Simulation summary

methylated amorphous SiO2 (a model of SiOCH), with 2.8 Si-CH3 and 1.4 OH per nm², reaction O-H* + HfCp2Cl2 → O-Hf(C5H5)Cl2* + CpH (HfCp2Cl2 = dichlorobis(cyclopentadienyl)hafnium), 1.45 nm² cell by HSE06-D3(BJ)//r2SCAN+rVV10 (remark: r2SCAN+rVV10 missed its lab check on barriers; a lower path may exist; one patch of a glass that a learned potential made; the slab may have a lower form) -> activation energy from the adsorbed state 1.33 eV, transition-state energy referenced to the reactants at infinite separation 0.29 eV
reaction Ru(C6H6)(chd)* + O* → Ru(cyclo[CH2CHCHCHCHCH])(C6H6)* + OH* on Ru(0001), chd: 1,3-cyclohexadiene by rev-vdW-DF2 (remark: this method missed its lab check) -> Ea relative to separately adsorbed reactants 2.06 eV
Mn single atom on a free-standing 1H-WSe2 monolayer with a single O-for-Se substitution in the top Se layer by RPBE on r2SCAN+rVV10 geometries (remark: the same calculation in r2SCAN+rVV10 missed its lab check) -> binding energy at the most stable site, relative to the free atom (positive = bound) 0.43 eV, transition-state energy relative to the isolated atom, for passage through the sheet 1.28 eV, energy at the most stable site relative to an adatom on the pristine sheet -0.52 eV, transition-state energy for passing through the sheet, relative to an adatom on the pristine sheet 1.20 eV
Al(C2H5)2Cl* → Al(C2H5)Cl* + C2H5* on Al/Rh-terminated RhAl(110) by optB88-vdW//rev-vdW-DF2 (remark: this method puts whole depositions too far uphill) -> reaction energy relative to isolated adsorbed species, without coadsorbate interactions -0.13 eV
single Ni atom on unsupported pristine trigonal-prismatic (1H) monolayer MoS2 at 6% equibiaxial tensile strain, at the transition state for passing through by r2SCAN+rVV10 -> deformation energy of the sheet 1.97 eV
boron-doped wurtzite Al0.75Sc0.25N (4.17% of cation sites), stress-free, one quasi-random Al34Sc12B2N48 cell by HSE06 -> √(C33^D/ρ) 9.32 km s⁻¹
Si dangling bond (backed by two O and one Ge) with added OH near the interface of SiO2 on Ge(001), 1.1 Å into the amorphous SiO2 from interface 2 by HSE06 (remark: one site in one model; a nearby site is lower; a lower state of another sort isn't counted; the site was built around H, so may be tight; a lower structure may be missing; not checked against measurements) -> OH-radical binding energy (bound if >0), q = 0 before and after binding 5.50 eV
Mo(110), with half a layer of O in threefold hollows (2×1), C atom (bonded to 3 H and Al; one of 2 alike) of intact adsorbed AlMe2(OiPr), coverage 0.89 per nm² by PBEsol ΔSCF on r2SCAN+rVV10 geometries (remark: not checked against measurements; at best metastable, as a reacted form is lower; the hole is probably overscreened in this small cell) -> C 1s binding energy plus adsorbate-free surface work function, minus the 1s binding energy of C bonded to 3 H and Al in gaseous dimethylaluminium isopropoxide -1.05 eV
the reaction Mo(N(CH3)2)2(NH2)* → Mo(N(CH3)2)2(NH)* + H* on Mo/N-terminated β-Mo2N(001) by harmonic transition-state theory on rev-vdW-DF2 (remark: this method missed its lab check on barriers) -> log10 k_fwd (s⁻¹) at 200 °C 2.6, log10 k_fwd (s⁻¹) at 300 °C 4.3, log10 k_fwd (s⁻¹) at 400 °C 5.5, log10(k_rev/s⁻¹) at 300 °C, per site at unit coverages 2.2
amorphous Al2O3 film surface with an areal OH density of 7.2/nm², reaction SiMe3(OMe) → SiMe3* + OMe* (SiMe3(OMe) = methoxytrimethylsilane), 1.11 nm² cell by r2SCAN+rVV10 (remark: one patch of a glass that a learned potential made; the slab has a lower form) -> dTS(Si–O) of the bond formed in the reaction 1.81 angstrom, dTS(O–Al) of the bond formed in the reaction 1.78 angstrom, dTS(Si–O) of the bond cleaved in the reaction 2.33 angstrom, lower limit of the transition-state imaginary frequency 61 1/cm
(2×1) phase of H-capped Si(001), reaction Ga(CH3)3(g) + H* → Ga(CH3)2* + CH4(g) (exchange with a surface group; the two bonds swap partners) at a surface Si atom, 2.36 nm² cell by HSE06-D3(BJ)//r2SCAN+rVV10 with a ωB97M-V cluster correction (remark: not checked against measurements) -> reactant adsorption energy (negative if bound) -0.49 eV, E(separated products) − E(separated reactants) -0.92 eV, E(adsorbed products before desorption) − E(separated reactants) -1.10 eV, desorption energy of the gas-phase product 0.18 eV
single Ir atom on freestanding monolayer 1H-WSe2 with one W and its six coordinating Se atoms removed by HSE06+rVV10 on r2SCAN+rVV10 geometries (remark: the same calculation in r2SCAN+rVV10 missed its lab check; the empty opening is metastable) -> binding energy at the most stable site, relative to the free atom (positive = bound) 8.07 eV, energy at the most stable site relative to an adatom on the pristine sheet -5.57 eV
zincblende InP (space group F-43m), Cl_i defect, in the lowest form on its migration path by PBEsol (remark: the same calculation in r2SCAN missed its lab check) -> relaxation volume (charge state +1, electron reservoir at the VBM) 24.8 Å3, relaxation volume at charge +1, Fermi level at the bottom of the conduction band 37.6 Å3
wurtzite GaN (space group P63mc), Se on N's site, charge +1, no free-carrier scattering, 1e20 defects/cm³ by PBEsol (partly with r2SCAN force constants) + T-matrix and Boltzmann transport (remark: the same calculation in r2SCAN missed its lab check on dopants that give free carriers; the defect's scattering is probably a little low) -> average defect scattering rate of 1 THz phonons from the force-constant difference alone 0.031 ns⁻¹, average defect scattering rate of 1.5 THz phonons from the force-constant difference alone 0.18 ns⁻¹, average defect scattering rate of 2 THz phonons from the force-constant difference alone 0.75 ns⁻¹, average defect scattering rate of 3 THz phonons from the force-constant difference alone 12 ns⁻¹, average defect scattering rate of 4 THz phonons from the force-constant difference alone 79 ns⁻¹, average defect scattering rate of 6 THz phonons from the force-constant difference alone 47 ns⁻¹
the gas-phase reaction ZrI4 → ZrI3 + I by ωB97M-V//PBE0-D3(BJ) (remark: not checked against measurements) -> enthalpy of reaction at 298 K 305.9 kJ mol⁻¹
ZnO(10-10)-supported Ag_5 (clean surface, wurtzite phase), lowest form found, unreacted with the surface by r2SCAN+rVV10 (remark: this method missed its lab check) -> energy gain per atom on clustering of isolated adatoms (positive if clustering is favourable) 0.90 eV, dissociation energy for loss of one atom as an isolated adatom 1.05 eV, energy per atom relative to the bulk metal 0.91 eV, average binding energy per atom of the supported cluster, free-atom reference (positive = bound) 2.27 eV, energy required to break up into separate 3- and 2-atom clusters on the surface 0.80 eV
cubic CaAuBi, r2SCAN structure by PBEsol (remark: without dispersion, so weakly bound layers or chains may lie too far apart) -> ρ₀λ product (constant mean free path approximation) 65.5 ×10⁻¹⁶ Ω m²
surface reaction CH3N_ads → CH2N_ads + H_ads on NiAl(110), Al/Ni termination by rev-vdW-DF2 (remark: not checked against measurements) -> reaction energy relative to isolated adsorbed species, without coadsorbate interactions 0.36 eV
bilayer of WSSe (S-W-Se from the bottom) on MoSSe (Se-Mo-S from the bottom) sliding from AbA BcB to AbA CaC stacking, sites lettered from the bottom, anions in capitals, strained to a common lattice by optB86b-vdW (remark: not checked against measurements; sensitive to the choice of valence shells) -> interlayer binding energy (BE) for the stacking sequence AbA CaC 25.13 meV Å⁻², sliding barrier Eb from the AbA CaC state 16.99 meV per unit cell, sliding barrier per area (initial stacking AbA CaC) 1.882 meV Å⁻², sliding barrier (out of AbA BcB stacking) 15.81 meV per unit cell, maximum interlayer shear stress for sliding out of AbA CaC stacking 507 MPa
chlorinated monoclinic HfO2(-111), with 2.3 terminal Cl and 6.9 bridging Cl per nm², etch step *HfCl3 + *O + HF(g) + HF(g) → *HfCl3-F + *O-H + HF(g) (HF splitting its H-F bond over HfCl3 and O, with a second HF as the proton's relay), 1.31 nm² cell by transition-state theory on r2SCAN+rVV10 (remark: not checked against measurements; includes the strain of a crowded layer) -> log10 of the surface reaction rate constant in s⁻¹ at 25 °C, from the adsorbed state -4.8, log10 of the surface reaction rate constant in s⁻¹ at 250 °C, from the adsorbed state 1.7, log10 of the surface reaction rate constant in s⁻¹ at 600 °C, from the adsorbed state 5.2
two-atom system of uncharged H and Ba in free space, lowest electronic state found, spin-unrestricted by scalar-relativistic r2SCAN -> spin-squared expectation value ⟨S²⟩ at 0.05 Å 3.75, spin-squared expectation value ⟨S²⟩ at 0.07 Å 3.75, spin-squared expectation value ⟨S²⟩ at 0.1 Å 1.05, spin-squared expectation value ⟨S²⟩ at 0.125 Å 1.04, spin-squared expectation value ⟨S²⟩ at 0.15 Å 1.04, spin-squared expectation value ⟨S²⟩ at 0.2 Å 0.83
gas-phase dissociation InMe(OH2) → In(OH2) + CH3 by CCSD(T)//ωB97X-D3(BJ) (remark: not checked against measurements) -> bond dissociation energy D_0 2.31 eV
gaseous AlMe2(OCH2CF3)⁺, doublet, rearranged, cation of: dimethyl(2,2,2-trifluoroethoxo)aluminium by ωB97X-D3(BJ) -> Al Hirshfeld charge 0.64 e, Hirshfeld atomic spin population of aluminum 0.12
gas-phase dissociative ionization e⁻ + YEtCl2 → YCl2⁺ + C2H5 + 2 e⁻ by CCSD(T)//ωB97X-D3(BJ) (remark: not checked against measurements) -> thermodynamic threshold (T = 0 K) 9.46 eV
Hacac (enol) on bare Cu2O(111), coverage 0.81 per nm², intact by r2SCAN+rVV10 -> deformation energy of the substrate 0.40 eV, energy cost of distorting the adsorbate from its free geometry to its adsorbed geometry 0.47 eV, adsorbate-surface interaction energy E_int at the adsorbed geometry -2.32 eV, ΔEc,nl on adsorption (nonlocal dispersion term) -0.34 eV
a-In-Ga-O (cation ratio In:Ga = 1:5), O atom (bonded to 1 In and 2 Ga; 3.92 Å from the defect) at interstitial H (charge -1; as H on metal; nearest metals Ga at 1.6 Å, In at 2.5 Å, Ga at 3.0 Å, Ga at 3.2 Å and Ga at 3.5 Å) by r2SCAN (remark: such values missed their lab check; a learned potential made the glass; usually not the lowest form at this charge) -> electric quadrupole coupling constant C_Q of the O-17 nucleus 6.34 MHz, EFG asymmetry parameter η 0.16
As vacancy near the interface of Al2O3 on cation-terminated In0.5Ga0.5As(001), 7.9 Å into the In0.5Ga0.5As from interface 2, the lower cation-terminated (001) face of In0.5Ga0.5As against Al2O3, at a site bonded to 2 Ga + 2 In by r2SCAN (remark: one site in one model; one charge is only metastable; the defect moves or rebonds away from this site; includes a wider rearrangement of the stack; not converged with the cell's size; the same calculation in HSE06 missed its lab check) -> E(-2/-3) − EV, with EV of In0.5Ga0.5As 0.74 eV
Cu(111) surface carrying 18.2 adsorbed hydrogen atoms per nm², with no termination before adsorption, removal of one surface atom as Cu(g), 0.66 nm² cell by RPBE//r2SCAN+rVV10 (remark: not checked against measurements; an upper bound) -> energy cost of removal at the easiest site found, with any ligands abstracted from the surface 3.87 eV
β-Si3N4 (space group P63/m), V_Si-C_Si, charge 0, spin 1, about C1 symmetry, nucleus: Si with 4 N at 1.70 to 1.84 Å, 3.02 Å from the atom with the most spin by PBEsol on HSE06 geometries (remark: the ground state is unsure) -> N↑ − N↓ in the atom's Voronoi cell 0.002 electrons
the reaction Ti(N(CH3)2)2(Cp)* → Ti(N(CH3)2)2* + (Cp)* on Si-terminated C54-TiSi2(111) by r2SCAN+rVV10//rev-vdW-DF2 (remark: the same calculation in rev-vdW-DF2 missed its lab check; the barrier may be too low, as DFT didn't follow the whole path; DFT didn't follow the whole path) -> forward barrier Ea,fwd, referenced to the adsorbed reactant 1.40 eV
Ti-site-substituted SrTiO3 in the perovskite structure (1 Zr per 8 f.u.), stress-free, space group R3, pseudocubic axes a ≤ b ≤ c by PBEsol on r2SCAN+rVV10 geometries (remark: not checked against measurements) -> avg. Zr Born effective charge (BEC, aa component) 6.59 e, bb component of the Born effective charge tensor averaged over Zr sites 6.59 e, mean Born effective charge Z*cc of Zr 6.59 e, avg. O Born effective charge (BEC, aa component) -3.06 e, bb component of the Born effective charge tensor averaged over O sites -3.06 e, mean Born effective charge Z*cc of O -3.06 e
amorphous multicomponent oxide with In, Ga and Zn cations in a mole ratio of 10:1:1, 105 O atoms, defect-free, quenched sample 1 by r2SCAN (remark: not checked against measurements; a learned potential made the glass) -> one-sigma scatter of initial-state 1s BE shifts among O atoms 0.30 eV, lowest initial-state O 1s BE shift relative to the site average -0.72 eV, largest upward shift of the O 1s core-level binding energy from its site-averaged value (initial-state model) 0.81 eV